Computed values

Q: What does DD-r2SCANH with spin-orbit coupling give for KAcN2H2 (#8)?
A: The excess of the least direct gap over the band gap by DD-r2SCANH is 0.24 eV.

Q: What does DD-r2SCANH with spin-orbit coupling give for OsIrSiP7 (P21)?
A: The excess of the least direct gap over the band gap by DD-r2SCANH is 0.06 eV.

Task: estimate the DD-r2SCANH with spin-orbit coupling result for InAsO4 (Cmcm).
Answer: excess of the least direct gap over the band gap by DD-r2SCANH 0.16 eV

Task: estimate the DD-r2SCANH with spin-orbit coupling result for MgHgS2 (P-4m2).
Answer: excess of the least direct gap over the band gap by DD-r2SCANH 0.00 eV

Q: What does DD-r2SCANH with spin-orbit coupling give for Mg5Te4Se (#160)?
A: The excess of the least direct gap over the band gap by DD-r2SCANH is 1.07 eV.

Q: What does DD-r2SCANH give for PrRhS3 (Pnma) (remark: 4f levels left out)?
A: The excess of the least direct gap over the band gap by DD-r2SCANH is 0.00 eV.

Task: estimate the DD-r2SCANH with spin-orbit coupling result for CaGe2O5 (Pbam).
Answer: excess of the least direct gap over the band gap by DD-r2SCANH 0.00 eV

Task: estimate the DD-r2SCANH result for Ca4H5(NH)(NH2) (C2/m).
Answer: excess of the least direct gap over the band gap by DD-r2SCANH 0.24 eV

Q: What does DD-r2SCANH with spin-orbit coupling give for HgSi6O12 (#36)?
A: The excess of the least direct gap over the band gap by DD-r2SCANH is 0.17 eV.

Q: What does DD-r2SCANH with spin-orbit coupling give for LiCu2PS4 (#31)?
A: The excess of the least direct gap over the band gap by DD-r2SCANH is 0.08 eV.

Task: estimate the DD-r2SCANH with spin-orbit coupling result for BaY2O4 (#62).
Answer: excess of the least direct gap over the band gap by DD-r2SCANH 0.00 eV

Q: What does DD-r2SCANH with spin-orbit coupling give for CuZnScO3 (#160)?
A: The excess of the least direct gap over the band gap by DD-r2SCANH is 0.92 eV.